Simulation summary

At the r2SCAN meta-GGA level, a neutral N-site vacancy in HfZr₂N₂ [C2/m] shows a vacancy-induced change in total magnetic moment of 0.00 μB.
According to HSE06 hybrid DFT, In₂TeSe [P3̄m1] has a computed VBM–CBM gap of 0.92 eV.
According to r2SCAN meta-GGA, the (131) surface plane of ScWB₃ [Cmcm] has a surface energy of 2.63 J/m^2.
At the r2SCAN meta-GGA level, the (0001) surface plane of HfCu₂P₂ [P3̄m1] shows an electron work function of 4.40 eV.
At the r2SCAN meta-GGA level, CaYCu₄Si₄ [P4/mmm] shows a cell volume per atom of 15.8 Å³/atom.
At the r²SCAN+rVV10 level, the (101) surface of Hf2N [P42/mnm] shows a surface energy of 2.84 J/m^2.
According to r2SCAN meta-GGA, the (11-20) surface of Hf5Sn2 [R-3m] has a surface energy of 1.41 J/m^2.
At the r2SCAN meta-GGA level, Rh at infinite dilution in CoNi₃Si₄ [Pm] shows a Rh solution enthalpy of -1.31 eV, a Rh dissolution enthalpy under solute-saturated conditions of 0.07 eV and a V(cell with one Rh solute) − V(pristine cell) of 5.5 Å3.
According to r2SCAN meta-GGA, Al₅Ti₃N₈ [R3̄m] has a formation energy from the elements of -1.50 eV per atom.
At the r2SCAN meta-GGA level, pyrite-type CdS₂ shows an electronic dielectric permittivity εel (r2SCAN meta-GGA) of 6.67.
At the r²SCAN+rVV10 level, HfMoO₄ [Cmmm] (remark: the magnetic order is undecided) shows a net spin moment of 0.33 μB/atom.
According to r2SCAN meta-GGA, Hf₁₆Mo₁₆(CN)C₃₁ [R3m] (spin-restricted) has a formation energy from the elements of -0.46 eV per atom.